{"formula": "alpha-Al2O3", "case": "Ir_Al defect, charge-state-specific ground-state geometry", "xc": "DFT (r2SCAN)", "remark": "not checked against measurements", "relaxation volume ΔV_rel of the 0 charge state [Å3]": 7.0, "biaxial strain coefficient of the formation energy, (001) plane, tensile strain positive, charge state q = 0 [meV/%]": -183, "strain derivative of the defect formation energy under uniaxial tension along [100], charge state 0 [meV/%]": -65}
{"formula": "ferroelectric orthorhombic HfO2", "case": "V_O defect, charge -1, spin 1/2, on the O site with 4 Hf at a mean 2.18 Å, about C1 symmetry, nucleus: Hf with 6 O at 2.05 to 2.23 Å, 3.22 Å from the atom with the most spin", "xc": "hybrid DFT (HSE06)", "remark": "the electron may be partly the host's own", "site spin magnetisation (Voronoi-cell integration) [electrons]": 0.122, "integrated s spin density inside the atomic PAW sphere [electrons]": 0.001, "l = 1 component of the spin population in the atom's PAW sphere [electrons]": 0.002, "d contribution to the site's PAW-sphere spin magnetisation [electrons]": 0.082}
{"formula": "α-AlF3(11-20)", "case": "vacancy left by removing a top Al atom (originally bonded to 5 F) and 3 F, 1.39 nm² cell", "xc": "ωB97M-V//r2SCAN+rVV10", "remark": "not checked against measurements", "change in energy once the other metal atoms can change sites [eV]": -0.92}
{"formula": "cation-codoped polar orthorhombic Hf0.5Zr0.5O2 containing Sc (12.5% of cation sites) and Ta (12.5% of cation sites)", "case": "all stresses relaxed to zero, one SQS model Hf12Zr12Sc4Ta4O64, homogeneous (not domain-wall) switching with polar and spacer layers swapped", "xc": "r2SCAN+rVV10", "remark": "another path to the same state is lower", "saddle-point volume per cation site [Å3]": 35.01, "computed energy gap (at the transition state) [eV]": 4.50}
{"formula": "rhombohedral AlLaO3", "case": "H_i defect, charge-state-specific ground-state geometry", "xc": "hybrid DFT (HSE06)", "remark": "rough, as the host's stress is far from linear; not checked against measurements", "relaxation volume in charge state +1 with the Fermi level at the valence band maximum [Å3]": 4.1, "relaxation volume ΔV_rel of the +1 charge state, Fermi energy at the conduction band edge [Å3]": 2.7, "formation energy shift per percent of tensile biaxial (001) strain, q = +1, at E_F = E_V [meV/%]": -87, "rate of change of the formation energy with uniaxial-stress tensile strain along [100], q = +1, Fermi energy at the valence band edge, lowest value over orientations [meV/%]": -55, "maximum strain derivative of the defect formation energy over orientations, uniaxial tension along [100], charge state +1, Fermi level at the VBM [meV/%]": 46}
{"formula": "amorphous InGaZnO4 of low density (5.53 g/cm³)", "case": "Ga atom (bonded to 4 O; 3.21 Å from the defect) at an O vacancy (charge +2; the missing O was bonded to 2 In and 1 Ga; nearest metals In at 2.1 Å, In at 2.5 Å, Ga at 2.6 Å, Ga at 3.2 Å and Zn at 3.6 Å)", "xc": "DFT (r2SCAN)", "remark": "such values missed their lab check; a learned potential made the glass; includes a lasting rearrangement of the glass", "C_Q(⁷¹Ga) [MHz]": 21.2, "EFG asymmetry parameter η": 0.34}
{"formula": "near-interfacial H_i defect in the SiO2-on-Si(001) structure (model #2)", "case": "amorphous SiO2 layer, 5.3 Å away from interface 1, bonded to 1 oxygen when the charge is +1 and to 1 silicon when it is -1", "xc": "hybrid DFT (HSE06)", "remark": "one site in one model; its depth differs with its charge; this method missed its lab check", "+1/-1 trap level above the silicon valence band edge [eV]": 0.91, "trap depth below the Si conduction band, +1/-1 transition [eV]": 0.22, "E_t − E_v (+1/-1), a-SiO2 [eV]": 4.67, "energy from the +1/-1 transition level up to the amorphous SiO2 CBM [eV]": 2.80}
{"formula": "the aqueous equilibrium [HfCl2(OH)4]²⁻ + Cl⁻ + H⁺ ⇌ [HfCl3(OH)3]²⁻ + H2O", "xc": "ωB97M-V/SMD//B3LYP-D4 with 12 explicit outer waters", "remark": "not checked against measurements, and ωB97M-V/SMD's mean absolute error on binding constants is 1.8 log units", "log K at 25 °C": 2.6, "Δ_rG° at 25 °C [kJ mol⁻¹]": -14.8}
{"formula": "NbCl3* on Si-terminated NbSi2(10-12)", "xc": "r2SCAN+rVV10//rev-vdW-DF2", "remark": "the same calculation in rev-vdW-DF2 missed its lab check; the surface itself rearranges", "E_ads (negative if bound) [eV]": -4.39, "formation energy (reference species: Nb(s), HCl(g), H2(g)) [eV]": -5.02}
{"formula": "α-cristobalite SiO2(101) surface with 4.9 single silanol groups per nm²", "case": "Cl atom (bonded to 2 Al) of intact adsorbed Al2Cl6, at a coverage of 0.61/nm²", "xc": "r2SCAN ΔSCF on r2SCAN+rVV10 geometries", "remark": "its lab check passed, but had no case like this; partly dissociated, with a bond stretched by over 18%; at best metastable, as a reacted form is lower", "Cl 2p3/2 core-level binding energy (CLBE, from the surface's pre-adsorption vacuum level, aligned to one measured peak) [eV]": 206.19}
{"formula": "Si–O bond cleavage in Si(OSiH3)3-OH (a cluster model of SiO2) by H2PO4⁻ in aqueous solution", "case": "microsolvated by 3 extra waters, 1 mol/L etchant, associative route", "xc": "PBE0-D3(BJ)/SMD//B3LYP-D4", "remark": "this method missed its lab check", "ΔG‡(25 °C, largest rise from reactants or any earlier minimum) [kJ mol⁻¹]": 51.4, "log10(k_Eyring/s⁻¹) per bond at 25 °C with 1 mol/L etchant": 3.8}
{"formula": "Ni3Al", "sg": "Pm-3m", "case": "Cl trapped at a vacancy of Al, Cl next to 12 Ni", "xc": "r2SCAN+rVV10 on rescaled r2SCAN geometries", "remark": "not checked against measurements; run without spin, though r2SCAN would give the crystal moments; the small cell strains the interstitial, raising its energy", "ZPE-uncorrected E_bind(Cl_i–vacancy) with attraction taken as positive [eV]": 3.94, "energy released when the vacancy captures an interstitial Cl atom (positive if exothermic, with r²SCAN zero-point correction) [eV]": 3.99}
{"formula": "a-Ga2O3", "case": "Ga atom (neighbours O at 1.78, 1.84, 1.85 and 1.86 Å; nearest metal Ga at 2.80 Å; 2.35 Å from the defect) at an O vacancy (charge +2; the missing O was bonded to 3 Ga; nearest metals Ga at 2.2 Å, Ga at 2.4 Å, Ga at 2.7 Å, Ga at 3.4 Å and Ga at 3.5 Å)", "xc": "r2SCAN ΔSCF", "remark": "not checked against measurements; a learned potential made the glass; without the cell's charged background, about 0.2 eV higher per unit of positive charge", "core-electron binding energy shift ΔCEBE of Ga 2p from the Ga mean in the defect-free film [eV]": 0.19}
{"formula": "regular Si-O bond near the interface of Si4O5N2 on Si(001)", "case": "0.7 Å into the Si from interface 1, total charge 0, reaction: Si-O + HF → Si-F + H-O", "xc": "HISS", "remark": "one path at one site in one model; not checked against measurements", "energy of the initial state with respect to the neutral site plus free HF [eV]": 0.45, "relative energy of the transition state (zero: separated neutral site and HF gas molecule) [eV]": 0.89, "ΔE_FS vs. neutral site + HF(g) [eV]": -0.78}
{"formula": "monoclinic ZrO2", "case": "F_O defect, charge 0, spin 1/2, on the O site with 3 Zr at a mean 2.09 Å, about C1 symmetry, nucleus: Zr with 7 O at 2.03 to 2.29 Å, 3.95 Å from the atom with the most spin", "xc": "hybrid DFT (HSE06)", "remark": "not checked against measurements", "e²qQ/h (⁹¹Zr) [MHz]": -27.6, "EFG asymmetry parameter η": 0.37}
{"formula": "Si(001)-(2×1):H surface (termination intact outside the sites involved)", "case": "band of the umbrella of SiH3 bonded to Ge (2 modes per cell) at the reacting site after the step Si2H6(g) → SiH3* + SiH3* (at the two atoms of one dimer (bare Ge and bare Ge)), simulation cell of 2.4 nm²", "xc": "r2SCAN+rVV10", "remark": "not checked against measurements; this method's intensities are noisy on Si and Ge, and weak ones by twofold or more; the product may have lower forms", "infrared intensity per cell for polarization perpendicular to the surface [km/mol]": 240}
{"formula": "CH2CHCH + O → CHCHCH + OH reaction with all species adsorbed on Mo(110)", "xc": "harmonic transition-state theory on r2SCAN+rVV10//rev-vdW-DF2", "remark": "the same calculation in rev-vdW-DF2 missed its lab check on barriers", "200 °C forward rate constant per site at unit coverages, log10(k/s⁻¹)": -0.7, "300 °C forward rate constant per site at unit coverages, log10(k/s⁻¹)": 1.7, "400 °C forward rate constant per site at unit coverages, log10(k/s⁻¹)": 3.4, "lg(k_rev/s⁻¹) at 300 °C, site-normalised, unit coverages": 6.8}
{"formula": "amorphous SiO2 with one OH group per six Si atoms (Si36O75H6 model)", "case": "one CH4 molecule, most favorable site in one cell, center to nearest glass atom 3.13 Å before insertion, shortest contact after insertion 2.43 Å for H–O, no thermal motion", "xc": "r2SCAN+rVV10", "remark": "the glass is a bond-switching model", "harmonic vibrational frequency of the guest's highest mode with the glass atoms frozen [cm^-1]": 3150, "harmonic vibrational frequency of the guest's 2nd highest mode with the glass atoms frozen [cm^-1]": 3150, "3rd largest harmonic wavenumber of the guest species with the host immobilized [cm^-1]": 3140, "harmonic vibrational frequency of the guest's 4th highest mode with the glass atoms frozen [cm^-1]": 3020, "harmonic vibrational frequency of the guest's 5th highest mode with the glass atoms frozen [cm^-1]": 1550, "harmonic vibrational frequency of the guest's 6th highest mode with the glass atoms frozen [cm^-1]": 1550}
{"formula": "gaseous Hf(NMe2)3(OH)", "case": "name: tris(dimethylamido)(hydroxo)hafnium", "xc": "r2SCAN-D4//ωB97X-D3(BJ)", "remark": "not checked against measurements", "vertical ionization energy [eV]": 7.06, "adiabatic ionization energy (AIE) [eV]": 6.72}
{"formula": "interstitial H at the Σ5 (310)[001] symmetric tilt grain boundary in θ-CuAl2", "case": "one solute atom per 0.91 nm²", "xc": "DFT (r2SCAN)", "remark": "not checked against measurements", "solute-induced change in the work of separation per solute atom in the Rice-Wang model, solute staying where cleavage leaves it (negative = embrittling) [eV]": -0.61, "change in ideal work of separation per area, solute remaining where cleavage leaves it [J/m2]": -0.11, "free surface segregation energy of an interstitial solute relative to bulk CuAl2, solute left in place on cleaving (< 0 when bound) [eV]": -0.58}
{"formula": "Si2N2O (amorphous)", "case": "reaction Si-O + H2 → Si-H + H-O of one molecule with one Si-O bond, lowest among the bonds of this kind examined", "xc": "PBE0-D3(BJ) on r2SCAN+rVV10 geometries", "remark": "barely checked against measurements; a learned potential made the glass; probably about 0.2 eV too low, to judge by coupled cluster on molecules; the attacked bond doesn't fully break", "energy of the transition state with respect to the separated reactants (free molecule and glass) [eV]": 1.52}
{"formula": "the aqueous cleavage of the Si-O bond of Si(OSiH3)(OH)2-OSiH3 (a cluster model of SiO2) by H3PO4 with H3O⁺", "case": "3 further explicit waters, etchant at 1 mol/L, its parts already together, associative path", "xc": "LC-ωPBE-D3(BJ)/SMD//B3LYP-D4", "remark": "this method missed its lab check", "ΔG‡(25 °C, largest rise from reactants or any earlier minimum) [kJ mol⁻¹]": 63.6, "log₁₀(k_TST/s⁻¹) per bond (25 °C, [preassociated etchant] = 1 M)": 1.6}
{"formula": "Sn/1T-HfSe2 monolayer with one upper-face Se monovacancy (one Sn atom, no substrate)", "case": "adsorption site on approach from below", "xc": "r2SCAN+rVV10", "atoms-in-molecules (AIM) charge on Sn [e]": 0.69, "closest Sn–Se distance [Å]": 2.71, "closest Sn–Hf distance [Å]": 3.05}
{"formula": "the fcc Cu(111) / 7.5 Cl atoms per nm² / fcc Cu(111) junction", "case": "listed from the bottom up, close-packed rows parallel, the two leads aligned", "xc": "r2SCAN + Landauer transport", "remark": "this method missed its lab check on sharp joins of pure metals; an idealized interface", "Sharvin-corrected specific resistance [fΩ m²]": 3.69, "mean reflection coefficient for electrons [%]": 80.5, "Landauer conductance per unit cross-sectional area [×10¹⁵ S/m²]": 0.2180}